compound, symmetry, method, remark, formation energy [eV per atom]
ZrAlGe, P6̄2m, PBEsol, -, -0.53
Ir₂Cu₃Al₃, P6̄2m, HSE06, doubtful: it includes the strain energy of another functional's geometry, -0.54